Calculated properties

Formula & Space group & Case & Functional & Result \\
\hline
AlN & P6$_3$mc & ordered substitutional alloy with Y occupying 1/2 of the Al sites, wurtzite structure, neutral AlYN2 cell of symmetry P3m1, Y fills whole (0001) planes, in tension along [0001], other stresses relaxed & PBEsol & true stress σ at a tensile strain of 15% 23.7 GPa; true stress σ at a tensile strain of 17.5% 25.5 GPa; true stress σ at a tensile strain of 18.9% 25.6 GPa; true stress σ at a tensile strain of 20% 25.4 GPa; true stress σ at a tensile strain of 21.2% 25.0 GPa; true stress σ at a tensile strain of 22.5% 24.2 GPa \\
C & P6$_3$/mmc & graphitic structure, in tension along [0001], other stresses relaxed & r²SCAN+rVV10 & true stress σ at a tensile strain of 15% 2.33 GPa; true stress σ at a tensile strain of 17.5% 2.31 GPa; true stress σ at a tensile strain of 20% 2.24 GPa; true stress σ at a tensile strain of 22.5% 2.13 GPa \\